Computed values

LiMnAu2 (space group Fm-3m), spins tetrahedral
functional: DFT-PBEsol
remark: doubtful
E − E(FM start): 25.49 meV per Mn atom

Mn2PtAl3 (space group Pmmm), spins up-up-down-down
functional: DFT-HSE06
remark: doubtful: it includes the strain energy of another functional's geometry
E − E(FM start): -66.29 meV per Mn atom